{"compound": "adsorbed H2O on β-Si3N4(0001) with surface densities of 6.0 nm⁻² OH and 6.0 nm⁻² NH", "system": "molecular adsorption, coverage 0.67 nm⁻²", "method": "RPBE-D3//r2SCAN+rVV10", "remark": "not checked against measurements; the surface is metastable, as it has a lower form", "energy of adsorption, negative when adsorption is favorable [eV]": -0.48}
{"compound": "cod adsorbed on Si-terminated PtSi(011) (axes b < a < c)", "system": "cod: 1,5-cyclooctadiene", "method": "r2SCAN+rVV10//rev-vdW-DF2", "remark": "the same calculation in rev-vdW-DF2 missed its lab check", "Ead (negative = bound) [eV]": -2.31, "reaction energy of formation from gaseous CH4 and gaseous H2 [eV]": 6.90}
{"compound": "hexafluoroacetylacetone (enol) adsorbed on bare Ni(111)", "system": "molecular adsorption, coverage 1.20 nm⁻²", "method": "rev-vdW-DF2", "remark": "the same calculation in r2SCAN+rVV10 missed its lab check", "energy of adsorption, negative when adsorption is favorable [eV]": -1.38}
{"compound": "CH3OH adsorbed on (10-11)-oriented ε-TaN terminated by nitrogen atoms", "method": "RPBE//rev-vdW-DF2", "remark": "the same calculation in rev-vdW-DF2 missed its lab check", "Ead (negative = bound) [eV]": -0.86, "formation energy referenced to gas-phase CH4, H2O and H2 [eV]": 0.43}
{"compound": "CH3CH(CH3)CHC(CH3)CH3 adsorbed on Ru(10-11)", "method": "optB88-vdW//rev-vdW-DF2", "remark": "the same calculation in rev-vdW-DF2 missed its lab check", "Ead (negative = bound) [eV]": -1.47, "reaction energy of formation from gaseous CH4 and gaseous H2 [eV]": 3.57}
{"compound": "GaMe3 adsorbed on chlorinated monoclinic HfO2(-111), with 2.3 terminal Cl and 6.9 bridging Cl per nm²", "system": "molecular adsorption, coverage 0.76 nm⁻²", "method": "HSE06-D3//r2SCAN+rVV10", "remark": "not checked against measurements", "energy of adsorption, negative when adsorption is favorable [eV]": -0.62}
{"compound": "Ge(NMe2)4 adsorbed on hydroxylated α-Al2O3(0001), with 15.3 bridging OH per nm²", "system": "molecular adsorption, coverage 0.73 nm⁻²", "method": "r2SCAN+rVV10", "remark": "not checked against measurements", "energy of adsorption, negative when adsorption is favorable [eV]": -0.99}
{"compound": "atomic H adsorbed on the clean MgO(100) surface", "system": "at an adsorbate coverage of 0.71 per square nanometre", "method": "rev-vdW-DF2//r2SCAN+rVV10", "remark": "not checked against measurements", "energy of adsorption, negative when adsorption is favorable [eV]": -0.86, "binding energy relative to ½ H2 (negative = more stable than ½ H2) [eV]": 1.57}
{"compound": "Si2H6 over hydroxylated h-La2O3(0001) (hexagonal, 10.0 OH per nm²)", "system": "molecular adsorption, coverage 0.83 nm⁻²", "method": "r2SCAN+rVV10 in VASP", "remark": "not checked against measurements; one of several forms of this termination; the surface is metastable, as it has a lower form", "energy of adsorption, negative when adsorption is favorable [eV]": -0.56}
{"compound": "atomic O adsorbed on fluorinated rutile SnO2(110), with 4.7 terminal F and 4.7 bridging F per nm²", "system": "coverage 0.78 per nm²", "method": "HSE06-D3//r2SCAN+rVV10", "remark": "not checked against measurements; depends on the slab's thickness", "energy of adsorption, negative when adsorption is favorable [eV]": -0.46, "binding energy relative to ½ O2 (negative = more stable than ½ O2) [eV]": 2.25}
{"compound": "AlH2I adsorbed on Al/Co-terminated CoAl(110)", "method": "r2SCAN+rVV10//rev-vdW-DF2", "remark": "the same calculation in rev-vdW-DF2 missed its lab check; some starts fell apart, so it may be short-lived; the slab's lower magnetic state isn't used", "Ead (negative = bound) [eV]": -4.14, "energy of formation from Al(s), HI(g) and H2(g) [eV]": -4.13}
{"compound": "cyclo[CH2CH2CH2CH2CH2CH2CHCH]* on Al/Ir-terminated IrAl(110)", "method": "r2SCAN+rVV10//rev-vdW-DF2", "remark": "the same calculation in rev-vdW-DF2 missed its lab check", "Ead (negative = bound) [eV]": -1.86, "reaction energy of formation from gaseous CH4 and gaseous H2 [eV]": 5.87}
{"compound": "PCl3 on Si(100)-(2×1) where every dimer carries one OH on one atom and one H on the other, the OH always on the same side of the row", "system": "molecular adsorption, coverage 0.85 nm⁻²", "method": "ωB97M-V//r2SCAN+rVV10", "remark": "not checked against measurements; at best metastable, as a reacted form is lower in r2SCAN+rVV10", "energy of adsorption, negative when adsorption is favorable [eV]": -0.50}
{"compound": "EtSH adsorbed on α-cristobalite SiO2(101) with 4.9 Si-CH3 per nm²", "system": "molecular adsorption, coverage 0.61 nm⁻²", "method": "RPA+rSE@PBEsol//r2SCAN+rVV10", "remark": "not checked against measurements", "energy of adsorption, negative when adsorption is favorable [eV]": -0.32}
{"compound": "acetylacetone (enol) adsorbed on a free monolayer of WS2", "system": "molecular adsorption, coverage 0.72 nm⁻²", "method": "rev-vdW-DF2//r2SCAN+rVV10", "remark": "not checked against measurements", "energy of adsorption, negative when adsorption is favorable [eV]": -0.50}
{"compound": "1,2,4-triazole adsorbed on TiN(111), with a full layer of NH in the places of the next N", "system": "coverage 1.08 per nm², intact", "method": "vdW-DF2", "remark": "not checked against measurements; an idealized termination", "energy of adsorption, negative when adsorption is favorable [eV]": -0.40}
{"compound": "AlBr3 adsorbed on the Al-terminated Al3Ta(110) surface", "method": "r2SCAN+rVV10//rev-vdW-DF2", "remark": "the same calculation in rev-vdW-DF2 missed its lab check", "Ead (negative = bound) [eV]": -2.54, "energy of formation from Al(s), HBr(g) and H2(g) [eV]": -5.66}
{"compound": "MoF4* on the Mo/N-terminated β-Mo2N(001) surface", "method": "RPBE//rev-vdW-DF2", "remark": "the same calculation in rev-vdW-DF2 missed its lab check", "Ead (negative = bound) [eV]": -3.66, "energy of formation from Mo(s), HF(g) and H2(g) [eV]": -3.69}
{"compound": "GaMe3 adsorbed on Mo(110), with half a layer of O in threefold hollows (2×1)", "system": "coverage 0.89 per nm², intact", "method": "vdW-DF2", "remark": "not checked against measurements; at best metastable, as a reacted form is lower in r2SCAN+rVV10", "energy of adsorption, negative when adsorption is favorable [eV]": -0.66}
{"compound": "SiF3N(CH3)2 adsorbed on the Si-terminated TaSi2(10-12) surface", "method": "r2SCAN+rVV10//rev-vdW-DF2", "remark": "the same calculation in rev-vdW-DF2 missed its lab check", "Ead (negative = bound) [eV]": -0.64, "E_form relative to CH4, NH3, SiH4, HF and H2 gases [eV]": -3.30}
{"compound": "TaF5 on clean C54-TiSi2(001)", "system": "molecular adsorption, coverage 0.64 nm⁻²", "method": "optB88-vdW", "remark": "not checked against measurements; the thin slab distorts; counts from the monomer, though the vapour can be largely dimers; the surface is metastable, as it has a lower form; at best metastable, as a reacted form is lower in r2SCAN+rVV10", "energy of adsorption, negative when adsorption is favorable [eV]": -2.50}
{"compound": "CH3NCH2/NiSi(111) with mixed Ni/Si termination", "method": "optB88-vdW//rev-vdW-DF2", "remark": "the same calculation in rev-vdW-DF2 missed its lab check", "Ead (negative = bound) [eV]": -2.41, "formation energy referenced to gas-phase CH4, NH3 and H2 [eV]": 0.64}
{"compound": "PH3 adsorbed on 4H-SiC(0001), with one OH on each top Si atom", "system": "coverage 1.02 per nm², intact", "method": "ωB97M-V//r2SCAN+rVV10", "remark": "not checked against measurements; an idealized termination", "energy of adsorption, negative when adsorption is favorable [eV]": -0.22}
{"compound": "MeNH2 adsorbed on Si0.5Ge0.5(100)-(2×1), with one H on each dimer atom", "system": "molecular adsorption, coverage 0.82 nm⁻²", "method": "ωB97M-V//r2SCAN+rVV10", "remark": "not checked against measurements; one random arrangement of the alloy", "energy of adsorption, negative when adsorption is favorable [eV]": -0.37}